First-principles data

trigonal beryllium niobium nitride (Be3NbN3) [P-3m1, trigonal] by hybrid DFT (HSE06) => calculated minimum vertical gap between the valence and conduction bands 0.35 eV